Calculated properties

- cubic Ti₃Rh (No. 223): MS-PBEl heat of formation -0.44 eV atom⁻¹
- tetragonal CuAl₂Se₄ (No. 111): LAK (remark: doubtful: it includes the strain energy of another functional's geometry) heat of formation -0.72 eV atom⁻¹